crystal, symmetry, case, method, remark, result
MgAuCsTe2, Cmme, biaxially strained by -1.5% in the (010) plane, DFT (PBEsol), -, strain energy per atom 1.304 meV/atom; direction-averaged in-plane stress σip (positive for tension) -0.413 GPa
ZnBeSTe, R3m, "+1.6% uniaxial deformation along [0001], cell otherwise fixed", PET-OMAD-S (machine-learned potential), -, strain energy per atom 2.239 meV/atom; uniaxial stress σ (positive in tension) 2.107 GPa
Ce2N2Se, P-3m1, -1% biaxial strain in the (0001) plane, DFT (r2SCAN), -, strain energy per atom 2.617 meV/atom; direction-averaged in-plane stress σip (positive for tension) -2.294 GPa
1T-hafnium diselenide, -, biaxially strained by -3.6% in the (0001) plane, DFT-LDA, -, strain energy per atom 27.50 meV/atom; direction-averaged in-plane stress σip (positive for tension) -5.273 GPa
PbSi5, C2/m, -1.2% biaxial strain in the (001) plane, DFT (r2SCAN), -, strain energy per atom 3.688 meV/atom; direction-averaged in-plane stress σip (positive for tension) -2.177 GPa
GaB2N2P, I-4m2, "-1.5% biaxial strain in (110), no Poisson relaxation", DFT (r2SCAN), -, strain energy per atom 7.783 meV/atom; direction-averaged in-plane stress σip (positive for tension) -8.508 GPa
SrMgZn2F8, Cmmm, +1.6% biaxial strain in the (001) plane, DFT (PBEsol), -, strain energy per atom 2.761 meV/atom; direction-averaged in-plane stress σip (positive for tension) 2.072 GPa
MgCaSe2, P4/mmm, "-1.5% biaxial strain in (100), no Poisson relaxation", optB88-vdW, -, strain energy per atom 4.642 meV/atom; direction-averaged in-plane stress σip (positive for tension) -2.110 GPa
Rb2CsAt3, P-3m1, biaxially strained by +1% in the (0001) plane, DFT (r2SCAN), -, strain energy per atom 0.360 meV/atom; direction-averaged in-plane stress σip (positive for tension) 0.101 GPa
InB3N4, P-43m, biaxially strained by +1% in the (111) plane, DFT (r2SCAN), -, strain energy per atom 2.440 meV/atom; direction-averaged in-plane stress σip (positive for tension) 5.199 GPa
Cd5HgSe4Te2, P3m1, "+4.5% uniaxial strain along [11-20], other dimensions held", MACE-MPA-0+D3(BJ) (machine-learned potential), -, strain energy per atom 11.08 meV/atom; uniaxial stress σ (positive in tension) 2.462 GPa
FeMnNb4Ta4, Cmmm, uniaxial strain ε = +2.4% along [010], r2SCAN+SOC, doubtful, strain energy per atom 6.979 meV/atom
B7P2As3Sb2, R3m, biaxially strained by +1.2% in the (11-20) plane, DFT (PBEsol), -, strain energy per atom 4.225 meV/atom; direction-averaged in-plane stress σip (positive for tension) 3.908 GPa
CdMgSTe, R3m, "+2% biaxial strain in (0001), no Poisson relaxation", MS1, -, strain energy per atom 6.812 meV/atom; direction-averaged in-plane stress σip (positive for tension) 1.952 GPa
Bi2S2Se, R-3m, uniaxial strain ε = -0.8% along [1-100], rVV10, -, strain energy per atom 0.344 meV/atom; uniaxial stress σ (positive in tension) -0.496 GPa
SrClBr, R-3m, biaxially strained by +1% in the (11-20) plane, DFT (r2SCAN), -, strain energy per atom 0.840 meV/atom; direction-averaged in-plane stress σip (positive for tension) 0.423 GPa
zinc-blende magnesium selenide, -, biaxially strained by -1.2% in the (111) plane, PET-OMAD-S (machine-learned potential), -, strain energy per atom 1.610 meV/atom; direction-averaged in-plane stress σip (positive for tension) -0.836 GPa
Co2YGe2, I4/mmm, biaxially strained by -3% in the (001) plane, MACE-MPA-0 (machine-learned potential), -, strain energy per atom 16.50 meV/atom; direction-averaged in-plane stress σip (positive for tension) -5.516 GPa
AlGaB2N4, Pm, biaxially strained by +3% in the (010) plane, LAK, -, strain energy per atom 29.24 meV/atom; direction-averaged in-plane stress σip (positive for tension) 18.70 GPa
4H-silver, -, biaxially strained by -2% in the (0001) plane, DFT (PBEsol), doubtful, strain energy per atom 9.457 meV/atom
Al3GaSb3As, Pmm2, biaxially strained by +0.75% in the (100) plane, SevenNet-l3i5 (machine-learned potential), -, strain energy per atom 0.868 meV/atom; direction-averaged in-plane stress σip (positive for tension) 0.644 GPa
ruthenium, -, uniaxial strain ε = +1.5% along [0001], EAM (force field), -, strain energy per atom 3.939 meV/atom; uniaxial stress σ (positive in tension) 4.321 GPa
FeSeS, Pmn21, shear strain of +2.25% between the [010] and [001] directions, vdW-DF-C09, -, strain energy per atom 3.275 meV/atom; shear component of the stress tensor 3.130 GPa
coloradoite (mercury telluride), -, uniaxial strain ε = -1% along [110], B3PW91, doubtful: the reference from which the result counts may be unsound, strain energy per atom -0.698 meV/atom
Ga2SeS, R3m, "+1% uniaxial strain along [1-100], other dimensions held", DFT-LDA, -, strain energy per atom 0.776 meV/atom; uniaxial stress σ (positive in tension) 1.105 GPa
AlCu2BS4, I-4, "+1.6% biaxial strain in (001), no Poisson relaxation", SevenNet-0 (machine-learned potential), -, strain energy per atom 5.047 meV/atom; direction-averaged in-plane stress σip (positive for tension) 2.981 GPa
Cd4BeMgSe2Te4, C2, "+2% uniaxial deformation along [010], cell otherwise fixed", BEEF-vdW, -, strain energy per atom 1.614 meV/atom; uniaxial stress σ (positive in tension) 0.985 GPa
B2 CoGa, Pm-3m, +1% uniaxial strain along [001], SG4, -, strain energy per atom 0.331 meV/atom; uniaxial stress σ (positive in tension) 0.792 GPa
aluminum monoxycarbide, R-3m, biaxially strained by +3% in the (11-20) plane, DFT (r2SCAN), -, strain energy per atom 22.69 meV/atom; direction-averaged in-plane stress σip (positive for tension) 11.45 GPa
TiMg6O8, Fm-3m, uniaxial strain ε = +0.75% along [001], DFT-LDA, -, strain energy per atom 0.376 meV/atom; uniaxial stress σ (positive in tension) 1.644 GPa
ordered GaTe0.5Se0.5, R3m, "+3% biaxial strain in (0001), no Poisson relaxation", DFT-LDA, -, strain energy per atom 14.77 meV/atom; direction-averaged in-plane stress σip (positive for tension) 2.907 GPa
Sn2Ge3S2Se3, R3m, uniaxial strain ε = -2.25% along [0001], DFT-LDA, doubtful: it relaxed to a cell whose proportions differ from the given one's by over 8%, strain energy per atom 1.615 meV/atom; uniaxial stress σ (positive in tension) -1.050 GPa